Computed values

* ordered Hf0.5Ti0.5N (P2/m, #10), H_i^{0} center, 24 atoms per supercell, pure elements as reference: DFT-PBEsol formation enthalpy 1.8 eV
* strontium copper oxide Sr2CuO3 (Immm, #71), (100) facet, 3.6 Å thick: DFT-PBE surface energy σ 0.8 J/m2
* ordered Cs0.75K0.25Cl (Im-3m, #229): DFT-PBE calculated band gap 4.7 eV
* Ag4GeCS6 (Cm), (010) surface, 17.7 Å film: DFT-HSE06 calculated band gap 1.6 eV
* tetragonal GeAs: PET-MAD-S 1.6 (machine-learned potential) formation enthalpy 0.1 eV/atom
* tin platinum sulfide SnPtS4 (P2/m, #10), isolated sheet, 4 layers thick: PET-MAD-S 1.6+D3(BJ) (machine-learned potential) cleavage energy 0.4 J/m2
* Cs2TeSeO8 (I-4m2, #119): DFT-r2SCAN formation enthalpy -0.9 eV/atom
* PbZnSe2 (R3m): PET-MAD-S 1.6+D3(BJ) (machine-learned potential) VRH shear modulus G 12.21 GPa, Young's modulus (Voigt–Reuss–Hill average) 31.34 GPa, elastic stiffness c11 73.76 GPa, elastic stiffness c12 25.49 GPa, elastic stiffness c13 8.35 GPa, elastic stiffness c33 24.12 GPa
* HfSnS2Se2 (P2/m, #10): PET-OMAD-S+D3(BJ) (machine-learned potential) bulk modulus 43 GPa
* zinc-blende CdSe (F-43m), (110) surface, 11.0 Å film: revPBE ionization potential 5.6 eV [measured: CdSe (wurtzite, P63mc): ionisation energy = 6.62 eV ((110) face, photothreshold)]
* alpha-quartz GeO2, (10-11) facet, 10.5 Å thick: DFT-r2SCAN calculated minimum direct band gap 1.458 eV [measured: bulk GeO2 (hexagonal, quartz type, P3121): band gap = 6.6 eV]
* titanium palladium silicide TiPdSi2 (P2_1/m, #11), (010) facet, 5.3 Å thick: DFT-PBE (remark: doubtful: it includes the strain energy of another functional's geometry) surface energy σ 1.4 J/m2
* ordered Cd0.5Zn0.5Se (P3m1, #156), (11-20) facet, 6.2 Å thick: DFT-PBE (remark: doubtful: it includes the strain energy of another functional's geometry) surface energy σ 0.3 J/m2
* Ge2Si3C3Sn2 (R3m, #160), (11-20) facet, 3.6 Å thick: DFT-r2SCAN E_vac − E_CBM 4.1 eV
* In3Al2GaS3Se3, sheet: PBE0@PBE (remark: doubtful) ionization potential 6.5 eV
* BaSi2 (P6/mmm), (11-20) surface, 8.1 Å film: PET-OMAD-S (machine-learned potential) surface energy σ 0.5 J/m2